DFT results

When Co<sub>2</sub>Te (Cmcm, orthorhombic) is calculated with r2SCAN+rVV10, the bulk modulus B is 40 GPa.
We ran r2SCAN on Ti<sub>5</sub>In<sub>2</sub>N<sub>3</sub> (R-3m, rhombohedral) and found that its bulk modulus B is 166 GPa.
When Ir<sub>6</sub>HfSc (P4/mmm, tetragonal) is calculated with r2SCAN, the bulk modulus B is 282 GPa.
We ran r2SCAN+rVV10 on YCa<sub>3</sub>Sb<sub>2</sub> (Immm, orthorhombic) and found that its bulk modulus B is 43 GPa.
We ran r2SCAN+U on Fe<sub>3</sub>MnO<sub>5</sub> (Cmcm, orthorhombic) and found that its bulk modulus B is 183 GPa.
When YPt3Ge (P4mm) is calculated with r2SCAN, the bulk modulus B is 132 GPa.
When Sn<sub>3</sub>GaHf<sub>5</sub> (P6<sub>3</sub>/mcm, hexagonal) is calculated with r2SCAN, the bulk modulus B is 124 GPa.
We ran r2SCAN on Ir<sub>4</sub>Y<sub>2</sub>Ge<sub>3</sub>Si (P-4m2, tetragonal) and found that its bulk modulus B is 180 GPa.
We ran r2SCAN on ZnCu<sub>6</sub>Ge (P-6m2, hexagonal) and found that its bulk modulus B is 148 GPa.
When RuV<sub>5</sub>Ge<sub>2</sub> (P-4m2, tetragonal) is calculated with r2SCAN, the bulk modulus B is 218 GPa.
We ran r2SCAN on ZnTi<sub>6</sub>Sb (Pm-3, cubic) and found that its bulk modulus B is 113 GPa.
We ran r2SCAN on GaIr<sub>2</sub>LaSi (P4/nmm, tetragonal) and found that its bulk modulus B is 163 GPa.
When RhLi<sub>4</sub>H<sub>5</sub> (I4/mmm, tetragonal) is calculated with r2SCAN, the bulk modulus B is 50 GPa.
When Sn<sub>6</sub>P<sub>2</sub>Se<sub>3</sub>S (C2/m, monoclinic) is calculated with r2SCAN+rVV10, the bulk modulus B is 64 GPa.
When Y6Sb5Te (C2/m) is calculated with r2SCAN+rVV10, the bulk modulus B is 66 GPa.
When Ta<sub>2</sub>Ti<sub>3</sub>C<sub>4</sub> (C2/m, monoclinic) is calculated with r2SCAN, the bulk modulus B is 235 GPa.